r2SCAN run on MoTcZn in C2/m, no spin finished: E_f = 0.1 eV per atom